First-principles data

1. SrZrO3 in P4/mbm: r2SCAN (remark: has imaginary modes) frequency of the most unstable phonon mode -111 1/cm, largest phonon frequency in the Brillouin zone 809 1/cm
2. Ba3As2S8 in P-3m1: r2SCAN+rVV10 (remark: has imaginary modes) frequency of the most unstable phonon mode -53 1/cm, largest phonon frequency in the Brillouin zone 488 1/cm, maximum ω_LO(Γ) 488 1/cm
3. Mn7C3 in Pnma: r2SCAN (remark: has imaginary modes) frequency of the most unstable phonon mode -51 1/cm, largest phonon frequency in the Brillouin zone 563 1/cm
4. SrLaAuTeSe2 in Cmcm: r2SCAN+rVV10 (remark: has imaginary modes) frequency of the most unstable phonon mode -18 1/cm, largest phonon frequency in the Brillouin zone 189 1/cm, maximum ω_LO(Γ) 189 1/cm